Computed values

According to EAM (force field), Zr8Pt2AgAu (space group I4/mmm) ((100) biaxial strain, ε = -0.8%) (remark: without LO-TO splitting) has a top optical phonon of 188 cm⁻¹. At the PBEsol level, In4GaPAs4 (space group Imm2) (under uniaxial strain of -2.4% in the [010] direction, other dimensions fixed) (remark: without LO-TO splitting) shows a top optical phonon of 320 cm⁻¹. At the PBEsol level, alpha-Li3BN2 (10 GPa) (remark: without LO-TO splitting) shows a top optical phonon of 1768 cm⁻¹. At the PBEsol level, ZnIn2SnO6 (space group R-3) (remark: without LO-TO splitting) shows a top optical phonon of 629 cm⁻¹.